Computed values

According to r²SCAN+D4, GeCl3F in P21/c has a density of 2.46 g/cm³.